{"compound": "SnGeAs2", "space_group": "No. 122", "method": "DFT (PBEsol)", "density [g cm⁻³]": 5.914, "average nearest-neighbor distance [Å]": 2.557, "length of lattice vector a [Å]": 6.917, "cell length c [Å]": 8.009, "⟨dNN⟩ (Sn site, 4-fold coordination) [Å]": 2.841}
{"compound": "In5GaAlN7", "space_group": "No. 160", "system": "ε_[0001] = -1%, uniaxial", "method": "DFT (PBEsol)", "electron effective mass m* [m₀]": 0.11}
{"compound": "TiSn2NbSe3S5", "space_group": "Pm", "method": "r2SCAN+D3(BJ)", "density [g cm⁻³]": 4.681, "average nearest-neighbor distance [Å]": 2.504, "length of lattice vector a [Å]": 5.950, "b [Å]": 3.579, "cell length c [Å]": 12.92, "∠(a, c) of the conventional cell [degrees]": 90.59}
{"compound": "YAgCd", "space_group": "C2/m", "method": "DFT (r2SCAN)", "remark": "doubtful: it relaxed to a cell whose proportions differ from the given one's by over 8%", "bulk modulus K [GPa]": 68}